Ti5B2Se in I4/mcm, neutral H interstitial, 32-atom cell, from the pure elements by PBEsol → formation energy -1.2 eV
monoclinic CrNa3SiCO7 in P2_1/m by r2SCAN → formation energy -2.3 eV per atom
CaIrO4 in P21/c, (010) surface, 5.1 Å film by HSE06 → electron affinity 5.1 eV
tetragonal InAu2Zr2 in P4_2/mnm by SOGGA11 → density of states within about 0.4 eV of the Fermi level 0.592 states/eV per atom
trigonal In6P5Sb in P3m1, neutral vacancy on the indium sublattice (V_In) (site 4 of 6), 36-atom cell, chemical potentials of the pure elements by PBEsol → formation energy 4.0 eV
tetragonal Sn2Fe2OsRuZr2 in P-42m by AM05 (remark: doubtful: it includes the strain energy of another functional's geometry) → formation energy -0.4 eV per atom
Co2Ni3Al2 in C2/m, (100) surface, 3.7 Å film by PBEsol+SOC → work function 4.3 eV
orthorhombic Ag5CdY3Sr6 in Cmmm, short dopant–dopant distance by PBEsol → density of states within about 0.4 eV of the Fermi level 0.936 states/eV per atom
rhombohedral InRuZr6 in R-3, (10-10) surface plane, thickness t = 4.7 Å by optB88-vdW (remark: doubtful: it includes the strain energy of another functional's geometry) → surface energy 1.6 J/m²
tetragonal PdPt3Fe4 in P4/mmm by r²SCAN+rVV10 → density of states within about 0.4 eV of the Fermi level 0.619 states/eV per atom, spin polarisation near the Fermi level -57.33 %, largest spin moment on one atom 3.285 μB
trigonal Bi3Sn3Cu5Au in P3m1, neutral tin-on-copper antisite (Sn_Cu) (site 5 of 5), 36-atom cell, chemical potentials of the pure elements by MACE-MPA-0 (machine-learned potential) → formation energy 0.5 eV
monoclinic Ti3Ta5C8 in C2/m, neutral vacancy on the carbon sublattice (V_C) (site 2 of 3), supercell of 32 atoms by HSE06 → density of states within about 0.4 eV of the Fermi level 0.242 states/eV per atom
tetragonal Pb2SSe in I4_1/amd, (110) surface plane, thickness t = 6.4 Å by optB88-vdW (remark: doubtful: it includes the strain energy of another functional's geometry) → surface energy 0.7 J/m²
FrAt in Pm-3m by r2SCAN → mean electron effective mass 0.22 electron masses
tetragonal ZnCuLa4 in P4/mmm by PBEsol → lowest optical phonon at the zone centre (negative if imaginary) 35.80 cm⁻¹
In5NP3As in R3m by PET-OMat-S (machine-learned potential) → bulk modulus 61 GPa